Sr6ZrO8 (strontium zirconium oxide) (Fm-3m) by r2SCAN → formation energy -3.17 eV per atom
Fe3B2 (iron boride) (P4/mbm), spin polarisation off by r2SCAN → formation energy 0.15 eV per atom